First-principles data

Compound  System  Functional  Remark  Result
the reaction Rh(C2H4)2(Cp)* → Rh(cyclo[CCHCHCHCH])(C2H4)2* + H* on Rh(211) precovered with 15.7 H per nm²  1.78 nm² cell  rev-vdW-DF2  this method missed its lab check on clean surfaces' barriers; any barrier to entering the layer is left out  energy of the transition state relative to the gas-phase reactant -0.38 eV
decomposition of adsorbed SiF4 to adsorbed SiF3 and adsorbed F on silicon-terminated tetragonal MoSi2(112) with 14.5 preadsorbed fluorine atoms per square nanometer  periodic surface cell of 1.24 square nanometres  rev-vdW-DF2  this method missed its lab check on clean surfaces' barriers; the layer has a lower arrangement that the search missed; the surface itself rearranges; counts from the reactant's rearranged layer; the top may be too high, as its layer is in a higher form than the reactant's; may include a further rebuilding of the surface; only an estimate, as no saddle converged  energy of the transition state relative to the gas-phase reactant 3.03 eV; energy of the transition state less that on the clean surface, both relative to the gas 2.41 eV